[MACE-MPA-0 (machine-learned potential)] AsBGaSb in #160: minimum optical phonon frequency ω_min at the Γ point (imaginary modes negative) = 71.61 cm-1
[PET-OMat-S (machine-learned potential)] C3NbTa2 in #164 (remark: without LO-TO splitting): maximum zone-center phonon frequency (no LO-TO splitting) = 622 cm-1
[PBEsol] CaGe2 in #164: second-order elastic constant C44 = 38.11 GPa, ν (Hill average) = 0.275, polycrystalline longitudinal elastic wave velocity vl = 4.484 km s⁻¹, isotropic aggregate VS = 2.500 km s⁻¹, θD from elastic constants = 293.4 K
[LDA] MoNZr2 in #194: calculated band gap = 0.00 eV
[PBE] rock salt MgSe in #225: volume per atom = 20.9 Å³/atom
[r2SCAN] NbRe2 in #164: electronic DOS in a window of about ±0.2 eV centered on the Fermi energy = 0.746 states/eV per atom, Hill-averaged shear modulus GH = 141.1 GPa, E_VRH = 367.5 GPa, second-order elastic constant C11 = 493.5 GPa, second-order elastic constant C12 = 214.6 GPa, second-order elastic constant C13 = 222.2 GPa
[r2SCAN] Si4TaW in #123: ρλ figure of merit for c-axis transport = 63.49 10⁻¹⁶ Ω m²
[PBEsol] CaPd2Si2 in #139: second-order elastic constant C33 = 189.9 GPa, second-order elastic constant C44 = 54.64 GPa, ν (Hill average) = 0.335, polycrystalline longitudinal elastic wave velocity vl = 5.359 km s⁻¹, isotropic aggregate VS = 2.671 km s⁻¹, θD from elastic constants = 346.6 K
[MACE-MPA-0 (machine-learned potential)] AgIn2Ti in #156: enthalpy of formation = 0.10 eV per atom
[PBEsol] Pb2SSnTe2 in #164: cell length a = 4.393 angstrom, lattice constant c = 10.74 angstrom, D_calc = 7.586 g cm⁻³, mean nearest-neighbour distance = 3.057 angstrom
[r2SCAN] AgNiSn2 in #164: minimum optical phonon frequency ω_min at the Γ point (imaginary modes negative) = 96.30 cm-1
[LDA] ScInGaN3 in P3m1: hole effective mass (harmonic mean over directions) = 0.657 m₀
[PBEsol] AuCuInSb in #156: bulk resistivity at room temperature = 9.6 μΩ·cm
[PET-OMAD-S (machine-learned potential)] CrB-type ScSi in #63: volume per atom = 17.6 Å³/atom
[AM05] As2BGa in #160, -1.5% uniaxial strain parallel to [0001]: energy relative to the unstrained structure = 2.708 meV/atom, uniaxial stress (tension positive) = -3.204 GPa
[PBEsol] CsCl-type AgLi in #221: bulk resistivity at room temperature = 7.4 μΩ·cm